Computed values

Crystal & Space group & Theory & Lowest q = 0 optical phonon frequency ν_opt (minus sign if imaginary) [cm-1] \\
\hline
orthorhombic KNO2 & Imm2 & PBEsol & 95.96 \\